Computed values

At the PBEsol level, a Nb-for-Mo substitution (next to 2 Mo and 6 Ta) in Ta-Mo compound Ta5Mo3 [#25] (substitution level 1/12) shows a DOS near EF (about ±0.4 eV) of 0.921 states/eV per atom.

At the LDA level, a sheet of In2SSe2 [C2/m] (1 layer) (remark: doubtful: it includes the strain energy of another functional's geometry) shows a formation energy from the elements of -0.47 eV atom⁻¹.

According to r2SCAN+D3(BJ), a (100) slab of BaZnO2 (barium zinc oxide) [#33] (film thickness 9.5 Å) has a surface energy γ of 0.66 J m⁻².

According to HSE06, a (100) slab of Tl2HgBr4 (thallium mercury bromide) [#12] (film thickness 11.8 Å) has a mean NN distance of 2.842 Å, a film thickness (nucleus to nucleus) of 11.05 Å and a closest atom–atom distance of 2.540 Å.

According to WC, a (100) surface slab of Rh-Sn compound Rh3Sn4 (thickness ≈ 12 Å, Cu substituted for the outermost Rh) has an electron work function of 4.08 eV.

According to PBEsol, a (11-20) slab of HfZr2TiN4 (hafnium zirconium titanium nitride) [#187] (film thickness 7.7 Å) has a surface energy γ of 2.77 J m⁻².

According to r2SCAN+D3(BJ), HfZrVS6 (hafnium zirconium vanadium sulfide) [#146] has a formation energy from the elements of -1.56 eV atom⁻¹.

At the PET-OMat-S (machine-learned potential) level, a Zn-for-Ti substitution in P-AlTi3C (substitution level 1/24) shows an energy of substitution of 1.96 eV.

At the r²SCAN level, a (100) slab of ScZrTi2P2 (scandium zirconium titanium phosphide) [#107] (film thickness 3.7 Å) shows a surface energy γ of 2.01 J m⁻².

At the r²SCAN level, SnZnSCl2 [#63] (remark: doubtful: it includes the strain energy of another functional's geometry) shows a formation energy from the elements of -0.99 eV atom⁻¹.

According to r²SCAN, a neutral missing Ge atom (next to 6 Zr) in ZrHfCGe [#187] (periodic cell with 32 atoms) has a DOS near EF (about ±0.4 eV) of 0.402 states/eV per atom.

At the r2SCAN+rVV10 level, a Bi-for-Co substitution in HfCoSi (hafnium cobalt silicide) [#62] (substitution level 1/8) shows a DOS near EF (about ±0.4 eV) of 0.546 states/eV per atom.